[HISS] MnSiO3 in No. 148, (0001) in-plane biaxial strain of +1.6%: theoretical electronic band gap = 6.43 eV
[LDA] MgAgZn in No. 107: theoretical electronic band gap = 0.00 eV
[r2SCAN] Fe2Ni3Ag in No. 123 (remark: doubtful: it relaxed to a cell whose proportions differ from the given one's by over 8%): theoretical electronic band gap = 0.00 eV
[HSE06] Si13C in No. 119, same cell size and shape as Ge13C: theoretical electronic band gap = 0.61 eV
[r2SCAN] Ca3MgC4N8 in R-3m: theoretical electronic band gap = 4.00 eV
[rSCAN] Al2SiTe in No. 122, [001]–[100] shear strain: +0.75%: theoretical electronic band gap = 1.27 eV
[HSE06] CsCu2RhCl6 in No. 148, at a pressure of 6 GPa: theoretical electronic band gap = 2.23 eV
[HSE06] chalcostibite CuSbS2 in No. 62: theoretical electronic band gap = 1.60 eV [lab value: band gap = 1.5 eV (approximate)]
[MS2] Zr2Se3Te in P-6m2, on the lattice of Nb2Se3Te: theoretical electronic band gap = 0.00 eV
[LDA] Y2LuAlO in No. 123, at a pressure of 15 GPa: theoretical electronic band gap = 0.00 eV
[HSE06+D3(BJ)] BeTe in No. 164: theoretical electronic band gap = 2.58 eV [lab value: BeTe (F-43m): band gap = 2.8 eV]
[SCAN0] MgHfN2 in I41/amd: theoretical electronic band gap = 2.73 eV